1. potassium strontium chloride (KSrCl$_3$) (Pnma, #62): r2SCAN energy of formation -2.59 eV per atom
2. hexagonal Li$_3$P: PBE energy of formation -0.72 eV per atom
3. cesium rubidium aluminum chloride (Cs$_3$RbAl$_4$Cl$_{16}$) (Pm, #6): r2SCAN energy of formation -2.08 eV per atom
4. cesium yttrium cadmium sulfide (CsYCdS$_3$) (R3m, #160): r2SCAN energy of formation -1.69 eV per atom
5. Ca$_2$TeSe (P4/nmm, #129): r²SCAN+rVV10 energy of formation -2.10 eV per atom
6. PbS$_2$O$_7$ (C2/c, #15): PBE energy of formation -1.30 eV per atom
7. OsNb$_4$N$_3$H$_2$ (P-6m2, #187): r2SCAN energy of formation -0.83 eV per atom
8. manganese indium oxide (Mn$_2$InO$_4$) (R3m, #160): r²SCAN+U energy of formation -1.98 eV per atom
9. uranium ruthenium arsenide (URuAs$_2$) (P4/nmm, #129): r2SCAN energy of formation -0.74 eV per atom
10. Na2LuAuCl6 (P21/c): r2SCAN energy of formation -1.86 eV per atom
11. praseodymium boride (PrB$_{12}$) (Fm-3m, #225): PBE energy of formation -0.19 eV per atom
12. rubidium osmium fluoride (Rb$_2$OsF$_6$) (P-3m1, #164): r²SCAN+rVV10 energy of formation -2.56 eV per atom